First-principles data

- gas-phase reaction MoO2Br2 + Si(CH3)(OSiH3)3 → MoO2(CH3)Br + SiBr(OSiH3)3, second reactant: a molecular model of a methyl; surface modeled: a low-k organosilicate: ωB97X-D3(BJ) d(Mo-Br) for the reacting bond of reactant 1 2.38 Å, Mayer bond index for the Mo-Br bond that reacts in the first reactant 1.03, Mo Hirshfeld charge (first reactant) 0.83 e, length of the silicon–carbon bond that reacts in the second reactant 1.84 Å, second-reactant Mayer bond order for the Si–C bond that undergoes reaction 1.22, net atomic charge of the reacting Si in reactant 2 by Hirshfeld partitioning 0.57 e
- gas-phase ligand-exchange reaction MoBr₄ + SiH₂Cl₂ → MoBr₃Cl + SiH₂BrCl: ωB97X-D3(BJ) d(Mo-Br) for the reacting bond of reactant 1 2.36 Å, Mayer bond index for the Mo-Br bond that reacts in the first reactant 1.17, Mo Hirshfeld charge (first reactant) 0.49 e, length of the silicon–chlorine bond that reacts in the second reactant 2.04 Å, second-reactant Mayer bond order for the Si–Cl bond that undergoes reaction 1.18, q_Hirshfeld(Si) in reactant 2 0.35 e
- gaseous MoBr2(CO)⁻, quartet, anion of: dibromo(carbonyl)molybdenum: ωB97X-D3(BJ) Mo(center)–Br(ligand) distance 2.514 Å, interatomic distance d(Mo-C) 1.906 Å, Br–Mo–Br angle 144 deg, angle Br-Mo-C 108 deg
- gas-phase silyl group transfer between MoO₂Br₂ and SiH₂Cl₂ producing MoO₂(SiHCl₂)Br and HBr: ωB97X-D3(BJ) d(Mo-Br) for the reacting bond of reactant 1 2.38 Å, Mayer bond index for the Mo-Br bond that reacts in the first reactant 1.03, Mo Hirshfeld charge (first reactant) 0.83 e, length of the hydrogen–silicon bond that reacts in the second reactant 1.47 Å, second-reactant Mayer bond order for the H–Si bond that undergoes reaction 0.94